We ran r²SCAN+D3(BJ)-ATM on Ag₂KCs₃P₂ (Pm, No. 6) and found that its calculated min. direct gap is 1.242 eV.
When MnCrNb₂ (Fm3̄m, No. 225) (+1% [001] uniaxial strain) is calculated with DFT (r2SCAN) (remark: without LO-TO splitting), the highest optical phonon frequency at Γ is 268 cm-1.